First-principles data

Within r2SCAN meta-GGA, tetragonal HfTaCu<sub>2</sub>Si<sub>4</sub> (hafnium tantalum copper silicide) [P4mm] is found to have an interband contribution to ε<sub>2</sub> at 0.5 eV of 21, an interband contribution to ε<sub>2</sub> at 0.75 eV of 23, an interband contribution to ε<sub>2</sub> at 1 eV of 35, an interband contribution to ε<sub>2</sub> at 1.25 eV of 26, an interband contribution to ε<sub>2</sub> at 1.5 eV of 26 and an interband contribution to ε<sub>2</sub> at 2 eV of 31.
orthorhombic intermetallic LaRh<sub>2</sub>Bi<sub>3</sub> [Pmc2<sub>1</sub>] was studied in r2SCAN meta-GGA, where its interband contribution to ε<sub>2</sub> at 3 eV equals 15 and its interband contribution to ε<sub>2</sub> at 5 eV equals 10.
CsCl-type ZrPt was studied in r2SCAN meta-GGA, where its interband contribution to ε<sub>2</sub> at 3 eV equals 3.1 and its interband contribution to ε<sub>2</sub> at 5 eV equals 14.
Within r2SCAN meta-GGA, Ta3AlB8 [P6/mmm] is found to have an interband contribution to ε<sub>2</sub> at 3 eV of 14 and an interband contribution to ε<sub>2</sub> at 5 eV of 9.6.
Within r2SCAN meta-GGA, rhombohedral intermetallic SrMgZn<sub>17</sub> [R3m] is found to have an interband contribution to ε<sub>2</sub> at 3 eV of 11 and an interband contribution to ε<sub>2</sub> at 5 eV of 2.8.
orthorhombic Ra<sub>4</sub>PoI<sub>5</sub> [Immm] was studied in r²SCAN+rVV10, where its interband contribution to ε<sub>2</sub> at 0.5 eV equals 0.88, its interband contribution to ε<sub>2</sub> at 0.75 eV equals 3.1, its interband contribution to ε<sub>2</sub> at 1 eV equals 6.1, its interband contribution to ε<sub>2</sub> at 1.25 eV equals 0.81, its interband contribution to ε<sub>2</sub> at 1.5 eV equals 0.50 and its interband contribution to ε<sub>2</sub> at 2 eV equals 0.29.
Within r2SCAN meta-GGA, CaZrCu4Al2 [P-6m2] is found to have an interband contribution to ε<sub>2</sub> at 3 eV of 14 and an interband contribution to ε<sub>2</sub> at 5 eV of 6.7.
Within r2SCAN meta-GGA, orthorhombic Sc<sub>3</sub>GaS<sub>2</sub> (scandium gallium sulfide) [Immm] is found to have an interband contribution to ε<sub>2</sub> at 0.5 eV of 22, an interband contribution to ε<sub>2</sub> at 0.75 eV of 29, an interband contribution to ε<sub>2</sub> at 1 eV of 27, an interband contribution to ε<sub>2</sub> at 1.25 eV of 22, an interband contribution to ε<sub>2</sub> at 1.5 eV of 17 and an interband contribution to ε<sub>2</sub> at 2 eV of 14.
Within r2SCAN meta-GGA, cubic Fe<sub>12</sub>CoGe<sub>3</sub> (iron cobalt germanide) [Pm-3m] is found to have an interband contribution to ε<sub>2</sub> at 3 eV of 12 and an interband contribution to ε<sub>2</sub> at 5 eV of 6.9.
tetragonal CaRuRhSi<sub>2</sub> (calcium ruthenium rhodium silicide) [I-4m2] was studied in r2SCAN meta-GGA, where its interband contribution to ε<sub>2</sub> at 0.5 eV equals 26, its interband contribution to ε<sub>2</sub> at 0.75 eV equals 19, its interband contribution to ε<sub>2</sub> at 1 eV equals 16, its interband contribution to ε<sub>2</sub> at 1.25 eV equals 18, its interband contribution to ε<sub>2</sub> at 1.5 eV equals 18 and its interband contribution to ε<sub>2</sub> at 2 eV equals 18.
Within r2SCAN meta-GGA, tetragonal YbBe<sub>2</sub>Si<sub>2</sub> (ytterbium beryllium silicide) [P4/nmm] is found to have an interband contribution to ε<sub>2</sub> at 3 eV of 16 and an interband contribution to ε<sub>2</sub> at 5 eV of 12.
Within r2SCAN meta-GGA, orthorhombic Ba<sub>3</sub>Pd<sub>4</sub>Si<sub>4</sub> (barium palladium silicide) [Immm] is found to have an interband contribution to ε<sub>2</sub> at 3 eV of 6.1 and an interband contribution to ε<sub>2</sub> at 5 eV of 5.6.
Within r2SCAN meta-GGA, hexagonal Ti<sub>4</sub>GeC<sub>2</sub>S [P-6m2] is found to have an interband contribution to ε<sub>2</sub> at 3 eV of 12 and an interband contribution to ε<sub>2</sub> at 5 eV of 12.
Within r2SCAN meta-GGA, orthorhombic intermetallic Au<sub>7</sub>Zn<sub>2</sub>Ga<sub>2</sub> [Imm2] is found to have an interband contribution to ε<sub>2</sub> at 3 eV of 7.6 and an interband contribution to ε<sub>2</sub> at 5 eV of 4.5.
Within r2SCAN meta-GGA, tetragonal intermetallic W<sub>4</sub>Mo<sub>5</sub> [I4/mmm] is found to have an interband contribution to ε<sub>2</sub> at 3 eV of 25 and an interband contribution to ε<sub>2</sub> at 5 eV of 26.
Na2Pd6P [Fm-3m] was studied in r2SCAN meta-GGA, where its interband contribution to ε<sub>2</sub> at 0.5 eV equals 33, its interband contribution to ε<sub>2</sub> at 0.75 eV equals 39, its interband contribution to ε<sub>2</sub> at 1 eV equals 58, its interband contribution to ε<sub>2</sub> at 1.25 eV equals 25, its interband contribution to ε<sub>2</sub> at 1.5 eV equals 18 and its interband contribution to ε<sub>2</sub> at 2 eV equals 8.9.
Within r2SCAN meta-GGA, orthorhombic La<sub>4</sub>PdGe (lanthanum palladium germanide) [Pmmn] is found to have an interband contribution to ε<sub>2</sub> at 0.5 eV of 79, an interband contribution to ε<sub>2</sub> at 0.75 eV of 52, an interband contribution to ε<sub>2</sub> at 1 eV of 45, an interband contribution to ε<sub>2</sub> at 1.25 eV of 36, an interband contribution to ε<sub>2</sub> at 1.5 eV of 25 and an interband contribution to ε<sub>2</sub> at 2 eV of 20.
Within r2SCAN meta-GGA, trigonal intermetallic Pt<sub>3</sub>CuAu<sub>2</sub> [P-3m1] is found to have an interband contribution to ε<sub>2</sub> at 0.5 eV of 56, an interband contribution to ε<sub>2</sub> at 0.75 eV of 50, an interband contribution to ε<sub>2</sub> at 1 eV of 34, an interband contribution to ε<sub>2</sub> at 1.25 eV of 26, an interband contribution to ε<sub>2</sub> at 1.5 eV of 22 and an interband contribution to ε<sub>2</sub> at 2 eV of 18.
Within r2SCAN meta-GGA, tetragonal Co<sub>2</sub>MnSi (cobalt manganese silicide) [P4/mmm] is found to have an interband contribution to ε<sub>2</sub> at 3 eV of 24 and an interband contribution to ε<sub>2</sub> at 5 eV of 8.5.
Within r2SCAN meta-GGA, Nb4MoSb4 [I4/m] is found to have an interband contribution to ε<sub>2</sub> at 0.5 eV of 46, an interband contribution to ε<sub>2</sub> at 0.75 eV of 41, an interband contribution to ε<sub>2</sub> at 1 eV of 39, an interband contribution to ε<sub>2</sub> at 1.25 eV of 33, an interband contribution to ε<sub>2</sub> at 1.5 eV of 25 and an interband contribution to ε<sub>2</sub> at 2 eV of 20.
rhombohedral SnBiAs<sub>2</sub> (tin bismuth arsenide) [R-3m] was studied in r²SCAN+rVV10, where its interband contribution to ε<sub>2</sub> at 3 eV equals 6.6 and its interband contribution to ε<sub>2</sub> at 5 eV equals 1.4.
orthorhombic intermetallic BaPd<sub>6</sub>In<sub>6</sub> [Immm] was studied in r2SCAN meta-GGA, where its interband contribution to ε<sub>2</sub> at 3 eV equals 9.3 and its interband contribution to ε<sub>2</sub> at 5 eV equals 5.7.
Within r2SCAN meta-GGA, rhombohedral intermetallic RhIr [R-3m] is found to have an interband contribution to ε<sub>2</sub> at 0.5 eV of 122, an interband contribution to ε<sub>2</sub> at 0.75 eV of 79, an interband contribution to ε<sub>2</sub> at 1 eV of 52, an interband contribution to ε<sub>2</sub> at 1.25 eV of 42, an interband contribution to ε<sub>2</sub> at 1.5 eV of 41 and an interband contribution to ε<sub>2</sub> at 2 eV of 37.
trigonal SnTe<sub>2</sub> (tin telluride) [P-3m1] was studied in r²SCAN+rVV10, where its interband contribution to ε<sub>2</sub> at 3 eV equals 9.3 and its interband contribution to ε<sub>2</sub> at 5 eV equals 9.5.
Within r2SCAN meta-GGA, hexagonal Hf<sub>4</sub>AlSnN<sub>2</sub> (hafnium aluminum tin nitride) [P-6m2] is found to have an interband contribution to ε<sub>2</sub> at 0.5 eV of 44, an interband contribution to ε<sub>2</sub> at 0.75 eV of 36, an interband contribution to ε<sub>2</sub> at 1 eV of 27, an interband contribution to ε<sub>2</sub> at 1.25 eV of 30, an interband contribution to ε<sub>2</sub> at 1.5 eV of 22 and an interband contribution to ε<sub>2</sub> at 2 eV of 17.
rhombohedral Y<sub>8</sub>C<sub>3</sub>NSe<sub>4</sub> [R-3m] was studied in r2SCAN meta-GGA, where its interband contribution to ε<sub>2</sub> at 0.5 eV equals 0.29, its interband contribution to ε<sub>2</sub> at 0.75 eV equals 0.09, its interband contribution to ε<sub>2</sub> at 1 eV equals 0.04, its interband contribution to ε<sub>2</sub> at 1.25 eV equals 0.13, its interband contribution to ε<sub>2</sub> at 1.5 eV equals 1.3 and its interband contribution to ε<sub>2</sub> at 2 eV equals 5.9.
Within r2SCAN meta-GGA, tetragonal intermetallic CrMnAl<sub>4</sub> [P4/mmm] is found to have an interband contribution to ε<sub>2</sub> at 0.5 eV of 17, an interband contribution to ε<sub>2</sub> at 0.75 eV of 17, an interband contribution to ε<sub>2</sub> at 1 eV of 20, an interband contribution to ε<sub>2</sub> at 1.25 eV of 22, an interband contribution to ε<sub>2</sub> at 1.5 eV of 20 and an interband contribution to ε<sub>2</sub> at 2 eV of 18.
monoclinic intermetallic Sc<sub>3</sub>Rh<sub>2</sub>Ga<sub>4</sub> [C2/m] was studied in r2SCAN meta-GGA, where its interband contribution to ε<sub>2</sub> at 0.5 eV equals 50, its interband contribution to ε<sub>2</sub> at 0.75 eV equals 28, its interband contribution to ε<sub>2</sub> at 1 eV equals 20, its interband contribution to ε<sub>2</sub> at 1.25 eV equals 27, its interband contribution to ε<sub>2</sub> at 1.5 eV equals 26 and its interband contribution to ε<sub>2</sub> at 2 eV equals 19.
monoclinic intermetallic Mg<sub>2</sub>AgZn<sub>2</sub> [C2/c] was studied in r2SCAN meta-GGA, where its interband contribution to ε<sub>2</sub> at 3 eV equals 7.7 and its interband contribution to ε<sub>2</sub> at 5 eV equals 1.7.
Within r2SCAN meta-GGA, tetragonal intermetallic MgAgAu<sub>2</sub> [I-4m2] is found to have an interband contribution to ε<sub>2</sub> at 0.5 eV of 37, an interband contribution to ε<sub>2</sub> at 0.75 eV of 26, an interband contribution to ε<sub>2</sub> at 1 eV of 13, an interband contribution to ε<sub>2</sub> at 1.25 eV of 11, an interband contribution to ε<sub>2</sub> at 1.5 eV of 15 and an interband contribution to ε<sub>2</sub> at 2 eV of 4.9.
cubic intermetallic TiRuRhSn [F-43m] was studied in r2SCAN meta-GGA, where its interband contribution to ε<sub>2</sub> at 0.5 eV equals 26, its interband contribution to ε<sub>2</sub> at 0.75 eV equals 23, its interband contribution to ε<sub>2</sub> at 1 eV equals 18, its interband contribution to ε<sub>2</sub> at 1.25 eV equals 9.3, its interband contribution to ε<sub>2</sub> at 1.5 eV equals 15 and its interband contribution to ε<sub>2</sub> at 2 eV equals 20.
HoTc2 [P63/mmc] was studied in r2SCAN meta-GGA, where its interband contribution to ε<sub>2</sub> at 0.5 eV equals 100, its interband contribution to ε<sub>2</sub> at 0.75 eV equals 85, its interband contribution to ε<sub>2</sub> at 1 eV equals 67, its interband contribution to ε<sub>2</sub> at 1.25 eV equals 49, its interband contribution to ε<sub>2</sub> at 1.5 eV equals 43 and its interband contribution to ε<sub>2</sub> at 2 eV equals 29.